underdense amorphous InGaZnO4 of density 5.53 g/cm³, In atom (bonded to 5 O; 3.86 Å from the defect) at interstitial H (charge -1; as H on metal; nearest metals In at 1.8 Å, In at 2.0 Å, In at 3.3 Å, Zn at 3.4 Å and Ga at 3.4 Å)
functional: LAK on r²SCAN geometries
remark: such values missed their lab check, which had only other elements; a learned potential made the glass; usually not the lowest form at this charge
quadrupole coupling constant C_Q of ¹¹⁵In: -127 MHz

wurtzite ZnO (P63mc), Li on Zn's site next to a vacancy of Zn, in the lowest form on its migration path
functional: r2SCAN
remark: the pair may not be bound; a rival form or path lies close; not checked against measurements
algebraically smallest eigenvalue of Pij, the elastic dipole tensor, in the -3 charge state with EF at the valence-band edge (positive if the crystal expands): -2.1 eV
intermediate principal value of the force dipole tensor (elastic dipole, positive for dilation of the crystal) in the -3 charge state, EF at the valence band top: -2.0 eV
P_max(q = -3, EF = E_VBM), largest eigenvalue of the elastic dipole tensor (positive = expansion): -1.7 eV

Cu(111) with adsorbed CH3CO
functional: rev-vdW-DF2
Bader charge on the adsorbate (net): -0.29 e
adsorption-induced work function change at a coverage of one adsorbate per 0.9 nm²: -0.45 eV
highest unscaled harmonic adsorbate frequency ω_max: 3023 cm⁻¹

amorphous oxide with a metal composition of In:Ga:Zn = 3:1:2, O atom (bonded to 2 In, 1 Ga and 1 Zn; 3.15 Å from the defect) at interstitial H (charge +1; as a hydroxyl; nearest metals In at 2.6 Å, In at 2.6 Å, In at 2.7 Å, Ga at 2.8 Å and Ga at 2.9 Å)
functional: r2SCAN
remark: such values missed their lab check; a learned potential made the glass
C_Q(¹⁷O): 3.90 MHz
EFG asymmetry parameter η: 0.43

ordered Hf0.5Zr0.5O2 (Pc, monoclinic), N_{O}, an ordered alloy, in its lowest form at each charge
functional: DD-r²SCAN
remark: not checked against measurements
trace of the relaxation volume tensor for q = -1, EF at the VBM: 2.9 Å^3
relaxation volume at charge -1, Fermi level at the bottom of the conduction band: 0.7 Å^3
sensitivity of the defect formation energy to biaxial tensile strain in the (001) plane, charge state -1, electron chemical potential at the VBM: -33 meV/%
slope of defect formation energy vs. tensile strain, uniaxial stress along [100], charge -1, Fermi level at the valence band edge: 18 meV/%

amorphous phase of Ta2O5, reaction Ta-O + NH3 → Ta-NH2 + H-O of one molecule with one Ta-O bond, at one 2.07 Å bond picked as typical, with the attacked Ta bonded to 6 O, and the leaving O to 3 Ta at angles of 106° and 106° to the bond
functional: r²SCAN+rVV10
remark: a learned potential made the glass; other bonds change too
ΔZPE of the pre-reaction complex (vs. free molecule + bare glass): 0.17 eV

HBr-adsorbed Ge(100) (θ = 0.8 HBr/nm², clean starting surface: p(2×2), buckled dimers), reaction HBr(g) → HBr(surface, split or whole), 1.28 nm² cell
functional: HSE06//r²SCAN+rVV10
remark: r2SCAN+rVV10 missed its lab check on metals
mean differential reaction energy over the range from zero to this coverage: -1.92 eV

threefold-coordinated Ge with two Si and one Ge neighbours and an unpaired dangling bond, near SiO2 on relaxed Si0.25Ge0.75(001), 1.4 Å into the Si0.25Ge0.75 from interface 1, total charge +1, reaction: Ge-H + H on an anion → bare Ge + H2
functional: r2SCAN
remark: one path at one site in one model; the same calculation in HSE06 missed its lab check
transition state (TS) energy with the zero set at the non-interacting neutral dangling bond, gas-phase H2 and Si0.25Ge0.75 valence-band-edge hole: 0.79 eV
relative energy of the final state (zero = isolated neutral dangling bond + H2 gas + hole at EV of Si0.25Ge0.75): 0.35 eV

gaseous IrCp(C4H6), name: (butadiene)(cyclopentadienyl)iridium
functional: PBE0-D3(BJ)//ωB97X-D3(BJ)
remark: not checked against measurements
vertical ionization potential: 7.22 eV
adiabatic ionisation energy: 6.78 eV

ZnTe (F-43m), interstitial P
functional: DD-RSH-CAM
dNN(P–Zn) at q = +1: 2.27 angstrom
dNN(P–Zn) at q = -1: 2.27 angstrom

the aqueous cleavage of the Si-H bond of SiH(SiH3)2-H (a cluster model of silicon) by HF2⁻, 4 further explicit waters, etchant at 1 mol/L, associative path
functional: PBE0-D3(BJ)/SMD//B3LYP-D4
remark: this method missed its lab check
Gibbs free energy of association of the separated reactants into the reactant complex at 25 °C: 30.5 kJ/mol
Gibbs energy of activation Δ‡G for TS1 measured from the isolated reactants (formation of the Si-F bond, 25 °C): 73.3 kJ/mol
Gibbs free energy change for forming the intermediate adduct from the separated reactants at 25 °C: 67.5 kJ/mol
free energy of the second transition state (Si–H bond breaking and hydrogen transfer) with respect to the isolated reactants at 25 °C: 77.5 kJ/mol
relative free energy of the product complex (PC) at 25 °C, with the sum of the isolated reactants set to zero: -18.9 kJ/mol

cassiterite (tin(IV) oxide), Ga_{Sn}, charge 0, spin 1/2, about C2v symmetry
functional: PBEsol on HSE06 geometries
sum of Ga atomic spin populations: -0.01 electrons
sum of O atomic spin populations: 1.03 electrons
sum of Sn atomic spin populations: -0.03 electrons

H-transfer step from adsorbed CH2CH to the Rh(111) surface, CH2CH* → CH2C* + H*
functional: optB88-vdW//rev-vdW-DF2
remark: the same calculation in rev-vdW-DF2 missed its lab check
activation energy (Ea) relative to the adsorbed reactant state: 0.17 eV

electron-induced dipolar dissociation of gaseous GeFI3 into F⁻ and GeI3⁺
functional: CCSD(T)//ωB97X-D3(BJ)
remark: not checked against measurements
0 K thermochemical limit for the reaction: 9.06 eV

shorted capacitor of wurtzite Al0.67Sc0.33N (0001) on Pt(111) and under Al(111), 8 cation planes thick, ordered alloy with zigzag chains of the rarer cation, fcc Pt and fcc Al strained to fit the film, abrupt single-domain model
functional: r²SCAN+rVV10
remark: not checked against measurements; an electrode reconstructed
polarisation-induced change in mean electron barrier Δφn (both interfaces, up state minus down state): -0.29 eV
[E(P↑) − E(P↓)]/A: 2.12 J/m^2
top-electrode voltage at which both polarization states are equally stable (to first order): -0.98 V

clean Ge(001) 2×1, reaction PH3(g) → PH2* + H* (dissociative adsorption; PH2 goes to the Ge atom and H to the P atom) at the two atoms of one dimer (bare Ge and bare P), 2.56 nm² cell
functional: RPBE//r²SCAN+rVV10
remark: r2SCAN+rVV10 missed its lab check on barriers; the adsorbed state is at another site
barrier height referenced to the adsorbed state: 0.98 eV